Within MACE-MPA-0 (machine-learned potential), intermetallic Ta5VPt2 in P-4m2, no. 115 is found to have a bulk modulus of 280 GPa.

intermetallic BaSr2Mg in C2/m, no. 12 was studied in DFT-r2SCAN, where its density of states within about 0.4 eV of the Fermi level equals 1.105 states/eV per atom.